Computed values

- orthorhombic RuAs2(010) with a tetragonal GeO2(101) overlayer: r2SCAN+rVV10 work of separation W_sep 1.04 J/m², d_min (film–substrate) 1.84 Å, interface dipole (ID) 0.04 eV